DFT results

MgGa2 (P6/mmm); r2SCAN; ρ: 5.02 g cm⁻³; E_coh: 2.55 eV atom⁻¹; DOS(E_F): 0.307 per eV per atom
NiO2 (Cmce); r2SCAN+rVV10; ρ: 5.13 g cm⁻³; E_coh: 4.46 eV atom⁻¹
Ba3Hf2SnO9 (P-3m1); an optimally tuned hybrid with spin-orbit coupling; calculated bandgap: 6.58 eV
WON (P21/c), treated as non-magnetic; r2SCAN; calculated bandgap: 0.00 eV
Mo2ReAlSi5 (I4mm); r2SCAN; magnetic moment: 0.00 Bohr magnetons per atom
Mg2NiMnO4 (Cc); r2SCAN+U; ρ: 4.86 g cm⁻³; decomposition energy (negative if stable): 20 meV per atom
Mn2Pd2SbTe (P-4m2); r2SCAN; atomic volume: 20.4 Å^3/atom
Rh2HfSi (P63/mmc); PBE; bulk elastic modulus: 194 GPa
KCoS2 (Cmcm); r2SCAN; magnetic moment: 0.00 Bohr magnetons per atom
CsAuBr2 (I4/mcm); r2SCAN+rVV10; formation enthalpy: -1.09 eV atom⁻¹
NiIrO3 (P-1); r2SCAN+U; highest magnetic moment on any atom: 1.63 μB; μ_0M: 0.00 T
CsLiTe (Cmce); r2SCAN; formation enthalpy: -1.24 eV atom⁻¹
VCoB2 (Amm2), treated as non-magnetic; r2SCAN; bulk elastic modulus: 289 GPa
Lu2Mo3O12 (R32); PBE; magnetic moment: 0.00 Bohr magnetons per atom
ReCoB (Pnma); r2SCAN; formation enthalpy: -0.22 eV atom⁻¹
Lu2TaC2 (R-3m); r2SCAN+rVV10; ρ: 11.74 g cm⁻³; decomposition energy (negative if stable): 12 meV per atom; E_coh: 7.24 eV atom⁻¹; DOS(E_F): 0.49 per eV per atom